r2SCAN+D3(BJ) run on LaFI₂ in No. 160 finished: formation energy from the elements = -2.9 eV per atom
DFT-PBEsol run on BaYPd₄ intermetallic in No. 216 finished: formation energy from the elements = -0.6 eV per atom
SevenNet-0 (machine-learned potential) run on Mn₂RuPd₆ intermetallic in No. 69 finished: formation energy from the elements = 0.0 eV per atom
DFT-HSE06 run on platinum gallium germanide Pt₈GaGe₂ in No. 71 finished: formation energy from the elements = -0.5 eV per atom
DFT-HSE06 run on sodium molybdenum indium fluoride NaMoIn₂F₆ in No. 225 finished: formation energy from the elements = -2.3 eV per atom
r2SCAN+rVV10 run on Hf₄ZrSe₈Te₂ in No. 156 finished: formation energy from the elements = -1.4 eV per atom
OFR2 run on Sr₂Cu₂SiGe₃ in No. 38 (remark: doubtful: it includes the strain energy of another functional's geometry) finished: formation energy from the elements = -0.4 eV per atom
DFT-r2SCAN run on NiAg₂Cu₃Sn₆ intermetallic in No. 156 finished: formation energy from the elements = 0.0 eV per atom
r2SCAN+rVV10 run on Pt₂PdNi₃ intermetallic in No. 156 (remark: doubtful: it includes the strain energy of another functional's geometry) finished: formation energy from the elements = 0.0 eV per atom
MACE-MPA-0 (machine-learned potential) run on BaNbAs₂O₈ in No. 164 finished: formation energy from the elements = -2.0 eV per atom
DFT-r2SCAN run on Pb₃S₂Br₂ in No. 12 finished: formation energy from the elements = -0.9 eV per atom
DFT-r2SCAN run on lanthanum copper antimonide LaCuSb in No. 194 finished: formation energy from the elements = -0.9 eV per atom
DFT-PBEsol run on AgNi₃Cu₃Al intermetallic in No. 160 finished: formation energy from the elements = -0.1 eV per atom
rSCAN run on NbRu₅CoAl₅ intermetallic in No. 119 (remark: doubtful: it includes the strain energy of another functional's geometry) finished: formation energy from the elements = -0.7 eV per atom
SOGGA run on Hf₅C₃P₂ in No. 166 finished: formation energy from the elements = -1.2 eV per atom
PET-MAD-S 1.6 (machine-learned potential) run on Hg₂SiTe₄ in No. 1 finished: formation energy from the elements = -0.1 eV per atom